First-principles data

crystal; symmetry; case; functional; surface energy [J/m2]
Au1 In4 Sb1 (112̄0) surface; R3̄m, rhombohedral; 9.2-Å-thick slab; r2SCAN meta-GGA; 0.4
C1 S3 Y4 (100) surface; I4/mmm, tetragonal; 13.4-Å-thick slab; r2SCAN meta-GGA; 0.7